Computed values

With DFT-PBE, we obtain for Sc3AlN4 (Pmmm) a computed bandgap of 0.28 eV. With DFT (LDA), we obtain for RuRhBr6 (P-31m) a computed bandgap of 0.00 eV. Calculations on HfN (P6$_3$/mmc, #194) with optB86b-vdW yield a computed bandgap of 0.00 eV. Experimentally, HfN (Fm-3m) has a band gap of 0 eV (a metal, no gap). With BLYP, we obtain for Hg$_2$Sn$_2$S$_3$Te (Pmmm, #47) a computed bandgap of 0.00 eV. Calculations on SnSi$_3$O$_8$ (P3m1, #156) with DFT-HSE06 yield a computed bandgap of 5.03 eV. Calculations on SnGeSi$_4$O$_{12}$ (C2, #5) with DFT-PBE yield a computed bandgap of 3.78 eV. Calculations on Cs2ZrI6 (Fm-3m) (+1.6% biaxial strain in the (001) plane) with PBE0@PBE yield a computed bandgap of 3.66 eV. With HSEsol, we obtain for Ga$_2$NAs (P3m1, #156) (constrained to the Ga$_2$NP lattice) a computed bandgap of 0.00 eV. Calculations on MgCd$_3$Zn$_4$O$_8$ (Cm, #8) with DFT-HSE06 yield a computed bandgap of 2.04 eV. With LAK, we obtain for Mg2TiHfO6 (R3) a computed bandgap of 4.29 eV. Calculations on CdSnO$_2$ (P4/nmm, #129) (1.5 GPa) with optB88-vdW yield a computed bandgap of 1.09 eV. Calculations on LiCaTl2 (F-43m) with TPSS yield a computed bandgap of 0.00 eV. Calculations on AgCd$_2$AlTe$_4$ (Amm2, #38) with SCAN yield a computed bandgap of 0.46 eV. Calculations on Al$_5$P$_3$As$_2$ (R3m, #160) with vdW-DF-C09 yield a computed bandgap of 1.28 eV. Calculations on Y$_2$HfSiO$_7$ (Cm, #8) (+0.5% axial strain in the [001] direction) with PBE0@PBE yield a computed bandgap of 7.24 eV. With HSE06@PBE, we obtain for WMo$_3$S$_7$Se (P3m1, #156) (biaxially strained by +2% in the (0001) plane) a computed bandgap of 0.81 eV.